When ordered W0.5Mo0.5Rh [I4/mmm, no. 139] is calculated with TM, the electronic density of states near the Fermi level (within about 0.4 eV) is 0.597 states/eV per atom. We ran r²SCAN on Rh(Fe) in Co2FeSi [Fm-3m, no. 225] (1 in 8) and found that its electronic density of states near the Fermi level (within about 0.4 eV) is 0.343 states/eV per atom, its spin polarisation near the Fermi level is -13.98 % and its largest local spin magnetic moment μ_spin is 3.006 μ_B. When the (110) facet of RuRhZnSn [F-43m, no. 216] (4.4 Å film) is calculated with SOGGA, the electronic density of states near the Fermi level (within about 0.2 eV) is 1.543 states/eV per atom. When MnFeCo6Ni6 [P-6, no. 174] is calculated with r²SCAN, the ΔH_f is -0.1 eV atom⁻¹. When LaPd2ZnHg [F222, no. 22] is calculated with r²SCAN, the bulk elastic modulus is 91 GPa. We ran rVV10 on Se substituting for P (3-fold site) in RhNiP [P31m] (1 in 9) and found that its electronic density of states near the Fermi level (within about 0.4 eV) is 0.444 states/eV per atom. When a neutral Te vacancy (3-fold site) in Ba2NiTe4O10Cl2 [P-1] (38-atom cell) is calculated with GGA-PBEsol, the theoretical HOMO-LUMO energy gap ΔE_HL is 0.544 eV. We ran r²SCAN on Cd(Ga) (site 5 of 7) in ordered Ga0.875Al0.125Sb [Cm, no. 8] (1 in 21) (remark: doubtful) and found that its substitution energy E_sub is 0.6 eV. We ran GGA-PBEsol on the (010) surface of NaBH3 [P-1] (12.7 Å film) and found that its electron affinity χ is 0.7 eV. When neutral Cu(i) in Co2AgCu2Al5 [Cm, no. 8] (30-atom cell) is calculated with GGA-PBEsol (remark: doubtful: the average over energy may be far from the value at the Fermi level itself, and can even change the other way), the electronic density of states near the Fermi level (within about 0.4 eV) is 0.394 states/eV per atom. We ran LDA on TaRhSi [Pnma, no. 62] (remark: doubtful: it includes the strain energy of another functional's geometry) and found that its ΔH_f is -0.9 eV atom⁻¹. When the (10-11) facet of hcp metallic silver [P6_3/mmc, no. 194] (8.8 Å film) is calculated with GGA-PBEsol, the E_vac − E_F is 4.5 eV. When Ag (phase not stated) is measured, the work function is 4.26 eV (relatively uncertain, photoemission).